A Zr atom (bonded to 6 O at 2.08 to 2.23 Å and 1 Cl at 2.52 Å; bonded to the added Cl; 1.5 Å into the orthorhombic Hf0.5Zr0.5O2 from the interface) at an O vacancy with added Cl (charge -1; 0.1 Å into the amorphous SiO2 from the interface) in a stack of o-Hf$_{0.5}$Zr$_{0.5}$O$_2$(100)/a-SiO$_2$ heterostructure was studied in HSE06 (remark: one small model of the interface; the alloy is an ordered stand-in; includes a wider rearrangement of the stack; atoms move off their sites), where its q_Zr (IAO, ground state) equals 1.57 e.
A Zr atom (bonded to 6 O at 2.03 to 2.22 Å; 3.3 Å from the defect's centre; 3.7 Å into the amorphous ZrO2 from the interface) at an O vacancy (charge -2; 4.2 Å into the amorphous ZrO2 from the interface) in a stack of a-ZrO$_2$/a-Al$_2$O$_3$ stack was studied in HSE06 (remark: one small model of the interface), where its q_Zr (IAO, ground state) equals 1.32 e.